CmAs, (001) film, about 12 Å thick / GGA-PBEsol / net spin moment 3.49 μB per atom
Sn2SiGeN4 (Cm) / TASK / me* 0.30 m₀
KHgSe, (001) film, ~7 Å thick, indexed on the ordered crystal's axes / HSE06@PBE / computed band gap 1.51 eV
Sc5IrIn4 (P4/mmm), (110) facet, 4.5 Å thin film / MACE-MPA-0 (machine-learned potential) / γ_surf 0.96 J/m2
ordered Ba0.75Sr0.25Mg2 (P3m1), point defect Ca_Ba (next to 3 Ba, 12 Mg and 1 Sr), on 1 of 9 sublattice sites / r2SCAN+SOC (remark: doubtful: it includes the strain energy of another functional's geometry) / substitutional energy 0.03 eV
GdNiBi (F-43m), neutral Ni-on-Bi antisite, 24-atom cell, from the pure elements / r²SCAN (remark: doubtful: it includes the strain energy of another functional's geometry) / E_form 3.37 eV
In2Al3PAs4 (Cm), (010) facet, 8.2 Å thin film / rev-vdW-DF2 (remark: doubtful: it includes the strain energy of another functional's geometry) / γ_surf 0.77 J/m2
Sr2RhPt3Si4 (P-4m2), neutral Pt interstitial, 30-atom cell, from the pure elements / r²SCAN / E_form 1.60 eV
PtPd4Cu3 (Pmma), neutral point defect Pd_Pt, simulation box of 32 atoms / HSE / density of states within about 0.4 eV of the Fermi energy 0.455 states/eV per atom
Ag3Al (C2/m), point defect Pb_Al, on 1 of 8 sublattice sites / GGA-PBEsol / density of states within about 0.4 eV of the Fermi energy 0.288 states/eV per atom
B2 ScPt, (110) facet, 9.2 Å thin film / HSE / density of states within about 0.2 eV of the Fermi energy 0.359 states/eV per atom
Sr2In2O5, (100) film, roughly 14 angstroms thick, using the ordered phase's crystallographic axes, outermost strontium atoms replaced by calcium / GGA-PBEsol / EA 3.26 eV
Sr2Ca4SeTe5 (C2/m) / revPBE0 / computed band gap 3.10 eV
MoRh3Zn2 (P4/mmm), (101) facet, 8.2 Å thin film / r²SCAN / γ_surf 2.27 J/m2
TaAs2 (C2/m), neutral As vacancy (6-fold site), 36-atom cell, Ta-rich / r2SCAN+D3(BJ) / E_form 2.23 eV
Pt2In3, (0001) film, about 11 Å thick / DFT-LDA / density of states within about 0.2 eV of the Fermi energy 0.346 states/eV per atom